Simulation summary

1. CuAu-I ordered InGaAs2 (P-4m2), C on As's site next to Te on As's site, In and Ga in alternate (001) planes (the real alloy is mostly random), charge 0, Cs symmetry, atom: the defect's C, with 2 Ga and 2 In as neighbours: r²SCAN Einstein frequency along the stiffest axis (all other atoms fixed) 556 cm-1, ν̃_E (intermediate-stiffness axis, all other atoms fixed) 527 cm-1, ν̃_E (softest axis, all other atoms fixed) 505 cm-1
2. ZnO (P6₃mc), Cd substituting for Zn at an undissociated basal screw dislocation, Burgers vector 1/3⟨11-20⟩, line along ⟨11-20⟩, core structure: shuffle set, in the middle of a six-membered ring, one defect per 12.9 Å of line: r²SCAN distance between cadmium and its closest atom in the bulk, charge 0 2.16 Å, Löwdin atomic charge on Cd in the bulk (q = 0) 1.44 e, V_rel in bulk (charge state 0) 7.5 Å³
3. the reaction HI* + Cl* → HCl* + I* on Ir(111) precovered with 7.8 Cl per nm², 1.03 nm² cell: harmonic transition-state theory on optB88-vdW//rev-vdW-DF2 (remark: the same calculation in rev-vdW-DF2 missed its lab check on clean surfaces' barriers; the layer rearranges into a higher form than its reference, and a lower one may exist; the barrier may be too high, as the path starts above the reactants' lowest state; the search may have missed a lower arrangement of the layer) log10(k_f/s⁻¹) at 200 °C, per site at unit coverages 0.9, log10(k_f/s⁻¹) at 300 °C, per site at unit coverages 2.8, log10(k_f/s⁻¹) at 400 °C, per site at unit coverages 4.2, log10 of the backward rate constant in site⁻¹ s⁻¹ at 300 °C and unit coverages -4.6
4. InGaZnO₄, primary O recoil, layered, Ga/Zn-ordered, axes b < a < c, PKA bonded to 1 Ga and 3 In, 182-atom supercell, 0 K, recoil ~3° off [100], 62° from the closest bond direction, impact parameter 0.9 Å to the In atom 3.9 Å ahead, single trajectory, recoil energy 14.3 eV: r2SCAN molecular dynamics (remark: may be off, as a trajectory didn't conserve energy well) elapsed time t at peak PE 125.8 fs, recoil atom displacement at peak potential energy 3.79 Å, Ga–Ga distance of closest approach in the simulation cell 2.96 Å, Ga–In distance of closest approach in the simulation cell 3.25 Å, Ga–O distance of closest approach in the simulation cell 1.69 Å, Ga–Zn distance of closest approach in the simulation cell 2.87 Å
5. fluorine-terminated m-HfO₂(-111) with a F surface density of 18.3 nm⁻², reaction Hf* + 4 F* + 2 C2H6(g) → Hf vacancy + HfF2(C2H5)2(g) + 2 HF(g) at a top Hf atom (originally bonded to 6 F; already out on the surface, 6.3 Å from its lattice site), 1.31 nm² cell of a rebuilt version of the surface: HSE06-D3(BJ)//r2SCAN+rVV10 (remark: r2SCAN+rVV10 missed its lab check on which materials etch; the surface has many rebuilt forms, and lower ones may exist; the surface is metastable, as it has a lower form) overall reaction energy per atom removed 7.08 eV
6. AlN, complex formed by Ge on the Al site and S on the N site, charge -1, spin 1/2, about Cs symmetry, nucleus: Al with 4 N at 1.86 to 1.91 Å, 4.79 Å from the atom with the most spin, mean of 3 alike: HSE06 integrated spin magnetization in the atom's Voronoi volume 0.005 electrons, s-projected spin magnetization within the atom's PAW sphere 0.001 electrons, PAW-sphere p spin population of the atom 0.002 electrons
7. the reaction TaBr5* → TaBr4* + Br* on Si-terminated TaSi2(10-12) precovered with 13.8 H per nm², 1.53 nm² cell: harmonic transition-state theory on rev-vdW-DF2 (remark: this method missed its lab check on clean surfaces' barriers; it may split as it lands; may be too fast, as any rise to the separated fragments isn't counted) log10(k_f/s⁻¹) at 200 °C 5.1, log10(k_f/s⁻¹) at 300 °C 6.4, log10(k_f/s⁻¹) at 400 °C 7.3
8. vapor-phase ligand metathesis of SiH₂I₂ with SiCl(CH₃)₃ giving SiH₂ClI and SiI(CH₃)₃: ωB97X-D3(BJ) entropy of reaction at 298 K and 1 bar 6.0 J/(mol K), ΔZPE_rxn 0.9 kJ mol⁻¹
9. Al₂O₃/In₀.₅Ga₀.₅As(001) stack (As-terminated substrate), Al atom (bonded to 1 F at 1.71 Å and 4 O at 1.82 to 2.05 Å; bonded to the added F; 2.2 Å into the amorphous Al2O3 from the interface) at an As dangling bond (backed by one As, one Ga and one In) with added F (charge -1; spin moment 1 μB; 0.2 Å into the In0.5Ga0.5As from the interface) in a stack: r2SCAN ΔSCF on HSE06 geometries (remark: atoms' shifts narrowly missed their lab check; one small model of the interface; the alloy is an ordered stand-in; the mean of any spin-split line; the passivant doesn't stay bonded at the defect; the defect has rebonded away from its first site; the frozen core made Al's shifts 12% off in test molecules) Al 2p binding energy shift with respect to the same atom without the defect -0.92 eV
10. zircon-type ZrSiO₄, Ir on the Si site: r2SCAN with HSE06 band edges (remark: spin-orbit coupling matters here, and is left out; less sure for a partly filled d or f shell; a charge may not be stable; the host's gap may be too narrow) charge-state transition level (2-/3-) referenced to the VBM 5.07 eV, charge-state transition level (2-/3-) under the CBM 1.38 eV
11. chlorinated α-Al₂O₃(0001), with 5.1 terminal Cl and 5.1 bridging OH per nm², reaction O-H* + GaMe3 → O-GaMe2* + CH4 (first ligand exchange), slab model with a 1.37 nm² lateral cell: RPBE//r2SCAN+rVV10 (remark: not checked against measurements) adsorption energy prior to reaction, negative for binding 0.67 eV
12. LiNbO₃ (R3c), LiNbO₃-type, equibiaxial tensile strain in the (11-20) plane, relaxed along the plane normal: r²SCAN (remark: past the first instability in r2SCAN) through-thickness strain at 16% equibiaxial strain -7.7 %